Computed values

r²SCAN predicts that the lutetium rhodium antimonide LuRh2Sb [Fm-3m, cubic] has a density of 11.94 g/cm³, a cohesive energy of 5.22 eV/atom and a states at Fermi level of 0.88 per eV per atom. HSE gives tetragonal YLiO2 a calculated least direct gap of 6.00 eV. RPBE predicts that Pt/Ru(0001) under −2% strain at 300 °C and 5 Pa has a lowest exchange energy with the second layer of 1.01 eV, a barrier of O + H of 0.70 eV and a barrier of OH + H of 0.29 eV. r²SCAN predicts that the (001) facet of intermetallic Ca2Ni6In [I41/amd, tetragonal] has a surface energy of 1.22 J/m2. HSE (25% exact exchange in Si, 33% in Ge) defect energies with mass action predicts that silicon with gallium and phosphorus concentrations of 10^19.65 and 10^16 cm⁻³ respectively, grown at 1200 °C under a hydrogen partial pressure of 10^−4 bar and post-annealed at 600 °C has a log10 of the holes per cm³ of 19.65, a log10 of the solubility per cm³ of 20.06 and a supersaturation of -0.226 eV. r²SCAN gives the cobalt phosphide Co2P3 [Cmc21, orthorhombic] (no spin) a volume of 12.6 Å³/atom. GGA-PBE gives intermetallic Gd3Sc3IrPd2 [P-62m, hexagonal] a formation energy of -0.67 eV/atom. HSE predicts that the calcium dysprosium thorium sulfide CaDy2ThS6 [P21/m, monoclinic] (remark: 4f levels left out) has a calculated least direct gap of 1.57 eV. r²SCAN with independent particles and HSE06's gap, where absorption reaches 1 per μm gives ordered Na0.5Li0.5MgCl3 [C2/m, monoclinic] (gap: HSE06, wavelength: 589, thickness: 500) a photon energy at which absorption reaches 1 per μm of 7.11 eV. r²SCAN+rVV10 predicts that the (0001) facet of thorium nickel hydride ThNi2H2 [P6/mmm, hexagonal] (no spin) has a surface energy of 1.83 J/m2. PBE+U predicts that Pd(100)|MgO|NiO|MgO at +1.6% strain has a work function of 3.38 eV, an ordering energy of 92.2 meV, a film's stress of -15.0 N/m and a work of separation of 0.735 J/m². GGA-PBEsol predicts that intermetallic Th2ZrIr3Sn3 [Amm2, orthorhombic] has a volume of 21.1 Å³/atom. r²SCAN gives ordered Hf0.5Zr0.5O2 [P-4m2, tetragonal] a formation energy of -3.76 eV/atom. HSE gives Zn(OH)2 [P212121] a calculated least direct gap of 4.93 eV. r²SCAN+rVV10 predicts that the sodium yttrium titanium oxide NaYTiO4 [P-421m, tetragonal] has a density of 4.29 g/cm³, an energy above competing phases of 13 meV/atom and a cohesive energy of 6.43 eV/atom. r²SCAN predicts that the (121) surface of Zr3Cu4Ge4 [Immm] has a work function of 4.31 eV. r²SCAN+rVV10 predicts that RbCoS2 [R-3m] has a density of 4.54 g/cm³, an energy above competing phases of 70 meV/atom and a cohesive energy of 3.77 eV/atom. r²SCAN+rVV10 gives the (101) facet of cerium thorium oxide CeThO4 [P4/mmm, tetragonal] a surface energy of 1.11 J/m2. r²SCAN predicts that La2H2Se [P-3m1, trigonal] has a net magnetic moment of 0.00 μB/atom. r²SCAN predicts that the tantalum aluminum boride Ta2AlB6 [P6/mmm, hexagonal] has a formation energy of -0.44 eV/atom. VASP (PBE) gives WC on 2.3 nm HfO2 and 0.5 nm SiO2, cap plane with 1 Y, oxygen plane with 2 C a threshold voltage of 0.496 V, a log10 of the gate leakage of -6.07 A/cm², a channel charge of 3.17 10¹²/cm² and an effective work function of 4.70 eV. r²SCAN+rVV10 predicts that InKClF3 [Cmcm, orthorhombic] has a holes' distance to the next band at their edge of 0.01 eV, an electrons' least distance to the next band, among the states near their edge of 1.51 eV, a holes' least distance to the next band, among the states near their edge of 0.00 eV, a distance from the electrons' edge to the other spin's of 0.00 eV and a distance from the holes' edge to the other spin's of 0.00 eV. r²SCAN gives Cs2NaInF6 [Fm-3m] an electronic permittivity by r2SCAN of 2.27. r²SCAN predicts that RbNaAl2SnSi [P4/nmm] has a density of 3.28 g/cm³, a cohesive energy of 2.97 eV/atom and a states at Fermi level of 0.183 per eV per atom.